1. TiHfAu (P4/nmm, no. 129): SevenNet-0 (machine-learned potential) (remark: doubtful: it relaxed to a cell whose proportions differ from the given one's by over 8%) c44 19.21 GPa, VRH Poisson's ratio 0.471, isotropic aggregate V_P 3.356 km s⁻¹, polycrystalline transverse sound velocity 0.791 km s⁻¹, θ_D from elastic constants 101.0 K